[DFT (LDA)] Ta2NbGa2 [P4/mbm], (100) surface, 3.4 Å film: work function = 4.64 eV